Crystal & Symmetry & Case & Functional & Remark & Result \\
\hline
Mo & Im-3m & Cl-Cl pair (Cl on Mo's site), 108-site supercell, 2.78 Å apart, on lattice sites 2.73 Å apart, sharing no host neighbours & RPBE on rescaled r²SCAN geometries & the same calculation in r2SCAN missed its lab check on indium's pairs in Cu and Ag & binding energy (positive if they attract) 0.866 eV \\
W2C & P-31m & Pt migration by the vacancy mechanism, on W's site, paired with a vacancy of W & optB86b-vdW on r²SCAN geometries & not checked against measurements; activation energies built on it missed their lab check & migration barrier (in all three dimensions) 2.86 eV \\
CHOH adsorbate on a Si/Ti-terminated (131) slab of C54-type TiSi$_2$ (bulk axes a < b < c) & - & - & r²SCAN+rVV10//rev-vdW-DF2 & the same calculation in rev-vdW-DF2 missed its lab check & formation energy (against CH4(g), H2O(g) and H2(g)) 1.04 eV \\
diamond(111):H at one monolayer, one H bonded to each outermost C atom & - & etch step F2(g) → 2 F (near the surface, with no covalent bond to it), with none of the surface's bonds parted, where those two aren't free atoms, but lie 2.0 Å apart as the molecule's anion (the first reaction of F2 near the C-C back bond of (*C)3CH), 0.88 nm² cell & HSE06-D3(BJ)//r²SCAN+rVV10 & not checked against measurements; a state is metallic, and so sensitive to the k-mesh; its electronic state is in doubt; the gas has taken charge in one state, which semilocal DFT tends to put too low & reaction energy (from the separated reactants to the product) -0.41 eV \\
amorphous Ga-Zn oxide (Ga:Zn = 1:1) & - & O atom (bonded to 3 Zn; to 1 Ga and 2 Zn without the defect; 3.20 Å from the defect) at an O vacancy holding two H (charge 0; as two H on metals; the missing O was bonded to 2 Ga and 1 Zn; nearest metals Ga at 1.7 Å, Ga at 2.9 Å, Ga at 3.1 Å, Zn at 3.6 Å and Ga at 3.7 Å) & r2SCAN & not checked against measurements; a learned potential made the glass; includes a lasting rearrangement of the glass; with the core hole its sign may differ & initial-state O 1s binding-energy shift (relative to its element's mean in the defect-free film) -0.62 eV; initial-state O 1s binding-energy shift (relative to the same atom without the defect) -0.34 eV \\
α-quartz silica & P3$_2$21 & $\mathrm{B_{Si}}$-$\mathrm{S_{O}}$ complex, charge 0, spin 1/2, about C1 symmetry, nucleus: O with 1 B at 1.37 Å and 1 Si at 1.60 Å, 2.96 Å from the atom with the most spin & r²SCAN on HSE06 geometries & - & quadrupole coupling eQVzz/h of ¹⁷O -6.13 MHz; net spin on the atom (in its Voronoi cell) 0.028 electrons \\
non-crystalline In–Ga–Zn oxide with [In]:[Ga]:[Zn] = 1:4:1 & - & Ga atom (bonded to 5 O; 3.32 Å from the defect) at an O vacancy holding one H (charge -1; as H on metal; the missing O was bonded to 1 In and 2 Ga; nearest metals In at 1.7 Å, Ga at 1.9 Å, Ga at 1.9 Å, Ga at 3.2 Å and Ga at 3.6 Å) & r2SCAN & such values missed their lab check; a learned potential made the glass; metals trap two of the electrons, and in HSE06 such forms are almost never as stable as charge +1; the sign means little, as η is near 1 & quadrupole coupling C_Q of ⁷¹Ga -14.2 MHz; field-gradient asymmetry η 0.95 \\
clean copper (100) surface & - & ordered monolayer of the thiol C6HF5S (R-SH → RS* + ½ H2, R = pentafluorophenyl), 3.94 molecules per nm², 2 per cell & BEEF-vdW on rev-vdW-DF2 geometries & this kind of calculation missed its lab check; without the metal adatoms that real thiolates bind; such changes were mostly too negative & change in work function on coating 0.60 eV \\
β-Si3N4 & P63/m & C on N's site next to Ge on Si's site, in its lowest form at each charge & DD-r²SCAN & not checked against measurements & relaxation volume (charge -1, Fermi level at the valence band top) 7.5 Å³; relaxation volume (charge -1, Fermi level at the conduction band bottom) 5.3 Å³; slope of the formation energy with tensile biaxial strain in the (001) plane (charge -1, Fermi level at the valence band top) -166 meV/%; slope of the formation energy with tensile strain under uniaxial stress along [100] (charge -1, Fermi level at the valence band top, minimum over orientations) -82 meV/%; slope of the formation energy with tensile strain under uniaxial stress along [100] (charge -1, Fermi level at the valence band top, maximum over orientations) 21 meV/% \\
Ir(111)/Pca2_1-Hf$_{0.5}$Zr$_{0.5}$O$_2$(111)/Ir(111) junction in short circuit & - & 6 cation planes thick, ordered alloy, fcc Ir strained to fit the film, abrupt single-domain model, polarization counted from cubic fluorite, with 1/2 O removed and 1/2 N added for each outermost cation at its top interface, polarized toward the top interface & PBEsol on r²SCAN+rVV10 geometries & not checked against measurements; includes any change in the interface's reconstruction & energy change from the stoichiometric interface (relative to O2 and N2 at 0 K, uncorrected) 2.42 eV per O replaced \\
Si(OSiH$_3$)F$_2$–OSiH$_3$ + H2O (aqueous Si–O cleavage, SiO$_2$ cluster model) & - & 4 further explicit waters, in pure water, associative path & ωB97M-V/SMD//B3LYP-D4 & this method missed its lab check & Gibbs energy of the third intermediate relative to the separated reactants (adduct, 25 °C) 44.5 kJ/mol; Gibbs energy of the fourth transition state relative to the separated reactants (Si-O breaks, 25 °C) 45.3 kJ/mol; Gibbs energy of the product complex relative to the separated reactants (25 °C) 33.8 kJ/mol \\
Si(OH)$_2$F–OSiH$_3$ + H2O (aqueous Si–O cleavage, SiO$_2$ cluster model) & - & 2 further explicit waters, in pure water, associative path & LC-ωPBE-D3(BJ)/SMD//B3LYP-D4 & this method missed its lab check; in ωB97M-V/SMD it lies below a neighboring minimum, so is no barrier from that side & Gibbs energy of the second transition state relative to the separated reactants (H transfer, 25 °C) 56.5 kJ/mol; Gibbs energy of the third transition state relative to the separated reactants (H transfer, 25 °C) 55.2 kJ/mol \\
bixbyite lanthanum oxide & - & $\mathrm{P_{i}}$ center & r²SCAN with HSE06 band edges & a lower state may be missing; r2SCAN misplaces the host's 4f levels; the host's gap may be too narrow & transition level above valence band (+3/+1) 3.11 eV; transition level below conduction band (+3/+1) 1.82 eV; transition level above valence band (+1/-1) 3.23 eV; transition level below conduction band (+1/-1) 1.69 eV; transition level above valence band (-1/-3) 3.53 eV; transition level below conduction band (-1/-3) 1.40 eV \\
Al(CH$_3$)$_3$(ads) on Ru(0001) at a preadsorbed hfac coverage of 1.3 nm⁻² & - & 1.59 nm² cell, hfac: hexafluoroacetylacetonate & rev-vdW-DF2 & an adsorbed state may be short-lived & shortest bond from adsorbate Al to surface Ru 2.49 Å; shortest bond from adsorbate C to surface Ru 2.34 Å; longest Al-C bond length within the adsorbate 2.10 Å; Al-H bond length within the adsorbate 2.00 Å \\
ZnSe & F-43m & in tension along [110], other stresses relaxed & r2SCAN & - & transverse strain (along [001], at 1% tensile strain) -0.6 %; transverse strain (along [001], at 2.5% tensile strain) -1.5 %; transverse strain (along [001], at 5% tensile strain) -3.1 %; transverse strain (along [001], at 7.5% tensile strain) -4.7 %; transverse strain (along [001], at 10% tensile strain) -6.4 %; transverse strain (along [001], at 12.5% tensile strain) -8.2 % \\
reaction Ir(C2H4)2Cp(g) + 11/8 O2(g) → Ir(s) + 3/4 CpH(g) + 2 C2H4(g) + 5/4 CO2(g) + 1/4 H2O(g) & - & - & ωB97M-V with measured sublimation enthalpies & this method missed its lab check & reaction enthalpy at 298 K -5.86 eV \\